Calculated properties

[GW (G₀W₀@PBE)] antifluorite Li2Te: computed band gap = 3.82 eV
[GW (G₀W₀@PBE)] GaAs: computed band gap = 0.95 eV [expt.: band gap = 1.42 eV (300 K, bulk)]
[DFT (LDA)] Zn2MgS3 in Pmn2_1, #31, constrained to the MgCd2S3 lattice: computed band gap = 1.81 eV
[HSE03] half-Heusler BiPtY, uniaxial [001] strain of +1.6%, laterally clamped: computed band gap = 0.00 eV
[hybrid DFT (HSE06)] PbLaScO4 in I4mm: computed band gap = 2.96 eV
[GW (G₀W₀@PBE)] CdS in F-43m, #216, constrained to the CdSe lattice: computed band gap = 1.35 eV [expt.: unstrained CdS (P63mc): band gap = 2.4 eV (295 K)]
[DFT (LDA)] CrGeTe3, ultrathin sheet, biaxial in-plane strain ε = +1.2%: computed band gap = 0.35 eV
[r2SCAN0] cubic perovskite CaCsF3: computed band gap = 10.58 eV